First-principles data

According to AM05, Zr2Nb2Ta4Si3Ge in I4mm has a near-Fermi-level density of states (DOS, window half-width ≈ 0.4 eV) of 0.463 states/eV per atom.